Calculated properties

| formula | functional | maximum phonon frequency at Γ (simulation cell) [cm^-1] |
|---|---|---|
| cubic ScN | PET-MAD-S 1.6 (machine-learned potential) | 522.1 |